Calculated properties

ordered CdS<sub>0.5</sub>Se<sub>0.5</sub> (space group R3m), (0001) in-plane biaxial strain of +1.5%; PBE+D3; calculated band gap: 0.7 eV
Cu2InAlO4 (space group P-6m2), at 2 GPa; PBEsol; lattice constant a: 3.049 Å; lattice constant c: 23.05 Å; density: 5.956 g/cm³; mean distance to the nearest neighbour: 1.888 Å; shortest distance from In to its first shell of neighbours: 2.126 Å; longest distance from In to its first shell of neighbours: 2.126 Å
intermetallic MnFe<sub>6</sub>Pt (space group P4/mmm); PBE; density of states within about 0.2 eV of the Fermi level: 0.920 states/eV per atom; spin polarisation near the Fermi level: 18.59 %; largest spin moment on one atom: 2.564 μB
Cu2Al3 (space group P-3m1); PW91; density of states within about 0.2 eV of the Fermi level: 0.272 states/eV per atom
MnVAs<sub>2</sub>Br<sub>2</sub> (space group Pm), sheared by +3% between the [010] and [001] axes; PBEsol; net magnetic moment: 0.7 μB/atom
copper aluminum gallium oxide Cu<sub>2</sub>AlGaO<sub>4</sub> (space group P-3m1); MACE-MPA-0 (machine-learned potential); volume: 11 Å³/atom
zinc oxide ZnO, 2D sheet; RPBE; ionization energy: 3.8 eV
ordered In<sub>0.5</sub>Ga<sub>0.5</sub>As (space group P3m1); PBE; formation energy: -0.3 eV/atom
alpha-Pt<sub>2</sub>Si, (001) in-plane biaxial strain of -0.5%; PBEsol+SOC; density of states within about 0.2 eV of the Fermi level: 0.245 states/eV per atom; mean Fermi velocity: 10.04 10⁵ m/s
HfGe<sub>2</sub>Si<sub>3</sub>N<sub>8</sub> (space group C2); PBEsol; bulk modulus: 186 GPa
Ga8SnGeO16 (space group P-1), -1% biaxial strain in the (010) plane; SCAN; mean electron effective mass: 0.27 m_e
SnSiO4 (space group Cmmm), at 3 GPa; HSE06@PBE; calculated smallest direct gap: 4.201 eV
titanium vanadium oxide TiVO<sub>3</sub> (space group R3c); HSE06; net magnetic moment: 0.2 μB/atom
Pb<sub>3</sub>SSe<sub>2</sub> (space group C2/m), (001) in-plane biaxial strain of +1.2%; r2SCAN; lattice constant b: 13.12 Å; lattice constant c: 4.299 Å; density: 7.789 g/cm³; mean distance to the nearest neighbour: 3.039 Å; shortest distance from Se to its first shell of neighbours: 3.071 Å; longest distance from Se to its first shell of neighbours: 3.109 Å
rubidium sulfide Rb<sub>2</sub>S<sub>3</sub> (space group Cmc2<sub>1</sub>), fixed K<sub>2</sub>S<sub>3</sub> cell; PBEsol; mean electron effective mass: 0.52 m_e
ruthenium boride Ru<sub>2</sub>B<sub>3</sub> (space group P6<sub>3</sub>/mmc); PBE; formation energy: -0.3 eV/atom
P-AuBr, +1.6% (001) biaxial strain, out-of-plane dimension fixed; PBE+D3(BJ); lowest optical phonon at the zone centre (negative if imaginary): 19.96 cm⁻¹; mean electronic relative permittivity: 5.879; long-wavelength refractive index (mean over directions): 2.425
intermetallic W<sub>4</sub>Ta<sub>3</sub> (space group C2/m); MACE-MPA-0 (machine-learned potential); shear modulus (Hill average): 103.5 GPa; Young's modulus (Hill average): 279.2 GPa
beta-Nb<sub>2</sub>N; MACE-MPA-0 (machine-learned potential); volume: 14 Å³/atom
NaTaO3 (space group Pnma), at 8 GPa; PBE (remark: doubtful: it includes the strain energy of another functional's geometry); enthalpy relative to the Pm-3m structure: -35.99 meV/atom
bismuth scandium oxide BiScO<sub>3</sub> (space group R3c), pressure: 5 GPa; HSEsol; calculated smallest direct gap: 4.247 eV
α-WO<sub>3</sub> (space group P4/nmm), (100) in-plane biaxial strain of -1.5%; PBE+SOC; mean electron effective mass: 0.24 m_e; vs observed: unstrained WO3 (P21/c): electron mass 0.9 m_e (298 K, approximate value)
SrBaHfTiO<sub>6</sub> (space group P4/mmm); PBEsol; mean electron effective mass: 0.64 m_e
cobalt nickel silicide Co<sub>2</sub>Ni<sub>3</sub>Si<sub>10</sub> (space group R-3m); r2SCAN (remark: doubtful: it includes the strain energy of another functional's geometry); formation energy: -0.4 eV/atom